Simulation summary

| crystal | space group | theory | E_surf [J/m2] |
|---|---|---|---|
| (001)-oriented triclinic Cs₄Te₃S₃ surface | P1 | r2SCAN | 0.16 |
| (011̄2)-oriented delafossite CuScO₂ surface | R3̄m | r2SCAN | 0.86 |